{"formula": "orthorhombic BeHf2B3", "sg": "Fmmm, No. 69", "xc": "DFT-r2SCAN", "density [g cm⁻³]": 10.49, "energy above the convex hull of competing phases [meV per atom]": 7, "E_coh per atom [eV/atom]": 6.73, "DOS at the Fermi level [per eV per atom]": 0.20}
{"formula": "LaAu2Si2", "sg": "I4/mmm", "xc": "DFT-r2SCAN", "G-modulus [GPa]": 55, "Young's modulus of elasticity [GPa]": 143}
{"formula": "YAsO3", "sg": "C2/c", "xc": "r²SCAN+rVV10", "maximum acousto-optic figure of merit M_2 for longitudinal waves [10⁻¹⁵ s³/kg]": 4.67, "highest value of the Brillouin figure n⁷p²/(ρv) [10⁻⁹ m² s/kg]": 286, "pressure coefficient of the mean refractive index [10⁻³ per GPa]": 4.47, "stress-optical constant C_max [per TPa]": 14.01}
{"formula": "WC-type TaC", "xc": "DFT-r2SCAN", "ΔE_f [eV/atom]": -0.26, "experiment": "TaC (Fm-3m): formation enthalpy -0.73936 eV/atom (298.15 K)"}
{"formula": "Fe3Ni2", "sg": "R-3m", "xc": "DFT-r2SCAN", "density [g cm⁻³]": 8.27, "energy above the convex hull of competing phases [meV per atom]": 79, "E_coh per atom [eV/atom]": 4.67, "DOS at the Fermi level [per eV per atom]": 0.93}
{"formula": "tetragonal Tl5IBr8", "sg": "I-4, No. 82", "xc": "r²SCAN+rVV10", "density [g cm⁻³]": 6.30, "energy above the convex hull of competing phases [meV per atom]": 64, "E_coh per atom [eV/atom]": 2.47}
{"formula": "elpasolite Cs2NaScF6", "sg": "Fm-3m", "xc": "DFT-r2SCAN", "net spin moment [μ_B/atom]": 0.00}
{"formula": "(101) tetragonal AlTiOs2 surface", "sg": "P4/mmm, No. 123", "xc": "DFT-r2SCAN", "surface formation energy [J/m^2]": 2.99}